| compound | symmetry | system | functional | remark | result |
|---|---|---|---|---|---|
| PdSe | P42/mmc | (101) surface, 12.7 Å film | PBEsol | - | density of states within about 0.2 eV of the Fermi energy 0.224 states/eV per atom |
| Co2NiAl5 | I4mm | (100) surface, 4.0 Å film | HSE06 | - | density of states within about 0.2 eV of the Fermi energy 0.313 states/eV per atom |
| Ir5Pt | Cmmm | (010) surface, film 5.8 angstroms in thickness | HSE06 | - | density of states within about 0.2 eV of the Fermi energy 1.020 states/eV per atom |
| Mn8N | - | thin (111)-oriented layer, approximately 8 Å thick, with Fe on the outermost Mn sites | r2SCAN | - | density of states within about 0.2 eV of the Fermi energy 0.862 states/eV per atom; electron spin polarization in an energy window around E_F -46.92 %; largest local spin magnetic moment μ_spin 3.476 Bohr magnetons |
| La2PtPd2 | Immm | (001) surface, film 12.1 angstroms in thickness | r2SCAN+SOC | - | density of states within about 0.2 eV of the Fermi energy 0.669 states/eV per atom |
| MgAgCu | P4/nmm | (001) surface, film 10.0 angstroms in thickness | LDA | - | density of states within about 0.2 eV of the Fermi energy 0.368 states/eV per atom |
| Rh8Ni | I4/mmm | (110) surface, film 5.6 angstroms in thickness | HSE03 | - | density of states within about 0.2 eV of the Fermi energy 0.865 states/eV per atom |
| BaSrPtSi | R3m | - | SOGGA | - | density of states within about 0.2 eV of the Fermi energy 0.823 states/eV per atom; ⟨v_F⟩ 2.642 10⁵ m/s |
| AsP | P2/m | two-dimensional (2D) nanosheet, 3-layer slab | optB88-vdW | - | density of states within about 0.2 eV of the Fermi energy 0.175 states/eV per atom |
| YScAgCu | - | thin (110)-oriented layer, approximately 10 Å thick, with La on the outermost Y sites | PBEsol | - | density of states within about 0.2 eV of the Fermi energy 0.938 states/eV per atom |
| Hf6VZn5 | Cmmm | (010) surface, 20.8 Å film | PBEsol | - | density of states within about 0.2 eV of the Fermi energy 0.868 states/eV per atom; electron spin polarization in an energy window around E_F -7.09 %; largest local spin magnetic moment μ_spin 0.788 Bohr magnetons |
| Ag2ZnIn | I4/mmm | - | LDA | - | density of states within about 0.2 eV of the Fermi energy 0.286 states/eV per atom; ⟨v_F⟩ 11.13 10⁵ m/s |
| Zr3O2 | - | (10-11) film, about 12 Å thick | r2SCAN | - | density of states within about 0.2 eV of the Fermi energy 0.489 states/eV per atom |
| WPt4 | I4/m | (110) surface, 4.4 Å film | r2SCAN+D3(BJ)-ATM+SOC | - | density of states within about 0.2 eV of the Fermi energy 1.020 states/eV per atom |
| Fe4IrAl5 | P4/mmm | (110) surface, film 4.1 angstroms in thickness | PBEsol | - | density of states within about 0.2 eV of the Fermi energy 0.810 states/eV per atom; largest local spin magnetic moment μ_spin 2.177 Bohr magnetons |
| YSc2Sb3 | - | thin (100)-oriented layer, slab thickness ca. 8 Å, Miller indices {110} referred to the underlying cubic lattice | HISS | - | density of states within about 0.2 eV of the Fermi energy 0.087 states/eV per atom |
| PdGa3 | - | thin (100)-oriented layer, approximately 8 Å thick, with Al on the outermost Ga sites | HSE06 | doubtful | density of states within about 0.2 eV of the Fermi energy 0.329 states/eV per atom |
| AlB2-type ScZn2 | - | - | r2SCAN+rVV10 | - | density of states within about 0.2 eV of the Fermi energy 0.595 states/eV per atom; ⟨v_F⟩ 5.324 10⁵ m/s |
| ZrTe2 | C2/m | - | HISS | - | density of states within about 0.2 eV of the Fermi energy 0.233 states/eV per atom |
| HfCo6Ga5 | Cmmm | (010) surface, 12.2 Å film | HSE06 | doubtful | density of states within about 0.2 eV of the Fermi energy 0.322 states/eV per atom; electron spin polarization in an energy window around E_F -23.93 % |
| Hf2Ti2Se5Te3 | Pm | sheet, 2 layers | r2SCAN | - | density of states within about 0.2 eV of the Fermi energy 0.258 states/eV per atom |
| Y2PtAg | P4/mmm | - | HSEsol | doubtful | density of states within about 0.2 eV of the Fermi energy 0.615 states/eV per atom |
| Mg3RhAl3Si2 | P-62m | (10-10) surface, 17.4 Å film | LDA | - | density of states within about 0.2 eV of the Fermi energy 0.341 states/eV per atom |
| Ir2Cu3 | R-3m | (10-11) surface, film 4.6 angstroms in thickness | PBEsol | - | density of states within about 0.2 eV of the Fermi energy 1.015 states/eV per atom |
| RhPd5 | P4/mmm | (101) surface, 5.3 Å film | r2SCAN+SOC | - | density of states within about 0.2 eV of the Fermi energy 1.922 states/eV per atom |
| Fe5CoPt4 | Pmmm | (110) surface, film 4.3 angstroms in thickness | HSE06 | - | density of states within about 0.2 eV of the Fermi energy 0.446 states/eV per atom; electron spin polarization in an energy window around E_F -28.00 %; largest local spin magnetic moment μ_spin 3.714 Bohr magnetons |
| Ta2Mo | C2/m | (100) surface, film 12.0 angstroms in thickness | PBEsol | doubtful | density of states within about 0.2 eV of the Fermi energy 1.145 states/eV per atom |
| Pd3AgTe | P2_1/m | (010) surface, film 7.1 angstroms in thickness | HSE06 | - | density of states within about 0.2 eV of the Fermi energy 0.314 states/eV per atom |
| WMn2Al | Fm-3m | - | r2SCAN | - | density of states within about 0.2 eV of the Fermi energy 1.192 states/eV per atom; ⟨v_F⟩ 2.185 10⁵ m/s; electron spin polarization in an energy window around E_F -9.52 %; largest local spin magnetic moment μ_spin 2.407 Bohr magnetons |
| PtAg2 | - | thin (10-11)-oriented layer, slab thickness ca. 11 Å, Miller indices {511} referred to the underlying cubic lattice | rev-vdW-DF2 | - | density of states within about 0.2 eV of the Fermi energy 0.392 states/eV per atom |
| B19 TiPt | - | - | PBEsol | - | density of states within about 0.2 eV of the Fermi energy 0.978 states/eV per atom; ⟨v_F⟩ 3.498 10⁵ m/s |
| Hf3Zn2 | P4/mmm | (101) surface, film 9.5 angstroms in thickness | vdW-DF2 | - | density of states within about 0.2 eV of the Fermi energy 0.911 states/eV per atom |